We ran DFT-HSE06 on MgTiO2 (P-1) and found that its net spin moment is 0.00 Bohr magnetons per atom.
When PdSi6 (P2_1/m, #11) is calculated with DFT-r2SCAN, the net spin moment is 0.00 Bohr magnetons per atom.
We ran r²SCAN+rVV10 on Ag3GaI4 (P21/m) and found that its net spin moment is 0.00 Bohr magnetons per atom.
We ran DFT-r2SCAN on YFeOs (P4122) and found that its net spin moment is 0.83 Bohr magnetons per atom.
When GePdSc (P-62m, #189) is calculated with DFT-r2SCAN, the net spin moment is 0.00 Bohr magnetons per atom.
We ran DFT-r2SCAN on Cr2NiS4 (C2/m, #12) and found that its net spin moment is 0.00 Bohr magnetons per atom.
We ran optB88-vdW on HfMnNiSi2Ti (P2_1/m, #11) and found that its net spin moment is 0.00 Bohr magnetons per atom.
When MgRu (P2_1, #4) is calculated with DFT-r2SCAN, the net spin moment is 0.00 Bohr magnetons per atom.
When CrGe3 (Pmma, #51) is calculated with DFT-r2SCAN (remark: the magnetic order is undecided), the net spin moment is 0.00 Bohr magnetons per atom.
When In4O27W8 (Cmm2, #35) is calculated with B3LYP, the net spin moment is 0.00 Bohr magnetons per atom.
We ran optB86b-vdW on AlMgS5ScZn (Pm, #6) and found that its net spin moment is 0.00 Bohr magnetons per atom.
We ran DFT-r2SCAN on AlMo3O6 (P1, #1) and found that its net spin moment is 0.00 Bohr magnetons per atom.
When Y4FeAs4O (P21/m) is calculated with r²SCAN+rVV10 (remark: the magnetic order is undecided), the net spin moment is 0.00 Bohr magnetons per atom.
We ran r²SCAN+rVV10 on Mg3OSn (Pm-3m, #221) and found that its net spin moment is 0.00 Bohr magnetons per atom.
We ran r²SCAN+rVV10 on S5SnVY (Pm, #6) (remark: the magnetic order is undecided) and found that its net spin moment is 0.23 Bohr magnetons per atom.
We ran r²SCAN+rVV10 on AsCdGaO (P2_1/c, #14) and found that its net spin moment is 0.00 Bohr magnetons per atom.
We ran DFT-r2SCAN on BaMnSbSe4 (C2) and found that its net spin moment is 0.00 Bohr magnetons per atom.
When NdNi2O6Sb (R3, #146) is calculated with r²SCAN+U+rVV10 (remark: 4f moments left out), the net spin moment is 0.00 Bohr magnetons per atom.
We ran DFT-r2SCAN on Gd3O7Ru (Cmc2_1, #36) (remark: the magnetic order is undecided) and found that its net spin moment is 0.64 Bohr magnetons per atom.
We ran HSEsol on hexagonal-diamond Ge (P63/mmc) and found that its net spin moment is 0.00 Bohr magnetons per atom.
When MnSi2Ta (Immm, #71) is calculated with DFT-r2SCAN, the net spin moment is 0.00 Bohr magnetons per atom.
When GeScW2 (I4_1/amd, #141) is calculated with DFT-r2SCAN, the net spin moment is 0.00 Bohr magnetons per atom.
When CuInO(AsO4) (P21/c) is calculated with r²SCAN+rVV10 (remark: the magnetic order is undecided), the net spin moment is 0.12 Bohr magnetons per atom.
When Al2FeTa (P-3m1, #164) is calculated with DFT-r2SCAN, the net spin moment is 0.67 Bohr magnetons per atom.